DFT results

## iridarsenite (IrAs2) [P21/c]
MS2 results
formation energy from the elements: -0.5 eV per atom

## LaB6 [Pm-3m]
revPBE results
formation energy from the elements: -0.6 eV per atom
measured: formation enthalpy -400 kJ/mol, or -0.592 eV/atom (cubic hexaboride)